DFT results

Task: estimate the RPBE//r2SCAN+rVV10 result for the reaction O(g) → O(surface) on Ge(111) surface with each top-layer Ge bonded to one H, after 2.4 O/nm² are adsorbed (1.25 nm² cell) (remark: r2SCAN+rVV10 missed its lab check on metals).
Answer: mean reaction energy (from zero up to this coverage) -5.20 eV